According to HSE06@PBE, ordered K0.5Na0.5BiHf2O6 (Pmm2, No. 25) (+1% biaxial strain in the (100) plane) has a calculated smallest direct gap of 5.084 eV. According to HSEsol, BaTiO3 (Amm2) (+1.2% biaxial strain in the (001) plane) has a calculated smallest direct gap of 3.789 eV. In the lab, unstrained BaTiO3 (P4mm) shows a smallest direct gap of 3.05 eV (298 K, optical absorption). According to PBE0, ordered Cs0.5Rb0.5Cl (P-3m1, No. 164) (+3% biaxial strain in the (0001) plane, other dimensions held) has a calculated smallest direct gap of 6.844 eV. At the HSE06@PBE level, ordered MoS1.25Te0.75 (Pm, No. 6) (+2% uniaxial strain along [010]) shows a calculated smallest direct gap of 1.513 eV.